{"formula": "(101)-oriented α-cristobalite SiO2 with a single-silanol surface concentration of 4.9 × 10¹⁴ cm⁻²", "case": "Sb atom (in Br2Sb; bonded to 2 Br, and to O of the surface) of the adsorbed product of the step O-H* + SbBr3 → O-SbBr2* + HBr, coverage 0.61 per nm²", "xc": "r²SCAN ΔSCF on r²SCAN+rVV10 geometries", "remark": "not checked against measurements; the product may have lower forms; less sure, as electrons probably drifted into a level that the hole pulls down", "Sb 3d5/2 XPS peak shift in binding energy, referenced to Sb with 3 bonded Br neighbours in SbBr3 vapour [eV]": -0.76, "screening contribution to the Sb 3d5/2 binding energy shift with respect to Sb bound to 3 Br atoms in gaseous SbBr3 [eV]": -0.50}